According to r2SCAN, BaZnS2 (space group R-3m) has a V/N of 36.9 Å³ per atom.

According to DD-r²SCANH+SOC, Au2BrI (space group P-421m, #113) (-1% uniaxial strain along [110]) has a computed minimum vertical band gap of 2.724 eV.

According to r²SCAN+D3(BJ), CsRbYInO4 (space group P2/m, #10) has a computed minimum vertical band gap of 3.375 eV.

According to r2SCAN, Mn2CoZn (space group P4mm) (at 2.5 GPa) (remark: without LO-TO splitting) has a highest Γ-point phonon frequency of 263 cm^-1.

According to r2SCAN, ZrNbSb (space group I4/mmm, #139) has a unit-cell parameter a of 4.119 Å, a unit-cell edge length c of 15.00 Å, a D_calc of 7.986 g/cm³ and a mean nearest-neighbour distance of 2.924 Å.

According to PBEsol, Sn7S5Se2 (space group R-3m, #166) has a Hill shear modulus of 31.78 GPa, a VRH Young's modulus of 80.92 GPa, an elastic stiffness constant C11 of 100.5 GPa, an elastic stiffness constant C12 of 32.32 GPa, an elastic stiffness constant C13 of 46.55 GPa and an elastic stiffness constant C33 of 82.87 GPa.

According to r²SCAN+D3(BJ)-ATM, Hf2SiGeO8 (space group I-4m2, #119) has an energy relative to the composition-weighted average of HfSiO4 and HfGeO4 in their I41/amd forms of 6.543 meV/atom.

At the PBEsol level, Mn2CdSi (space group P4/mmm, #123) shows a lowest Γ-point phonon frequency excluding acoustic modes (imaginary reported as negative) of 113.0 cm^-1.

According to rVV10, HfZr3S3Se5 (space group P3m1, #156) has a V/N of 24.8 Å³ per atom.

According to r2SCAN, MgSnTe2 (space group R-3m, #166) (at 1 GPa) has a density of states within about 0.2 eV of the Fermi energy of 0.018 states/eV per atom.

According to HSE06+BSE, KHS (potassium sulfhydrate) (space group P21/m, #11) (+2.4% biaxial strain in the (001) plane) has a binding energy of the lowest Q = 0 exciton of 0.813 eV, a lowest dipole-allowed exciton energy of 3.457 eV and a n_BSE(589 nm) of 1.944.

At the r²SCAN+SOC level, AuIn3Sb2Te2 (space group P-4m2, #115) shows a V/N of 34.3 Å³ per atom.